compound	space group	method	remark	highest zone-center phonon frequency [cm-1]
ZnAl4As4S	R3m	SG4	without LO-TO splitting	444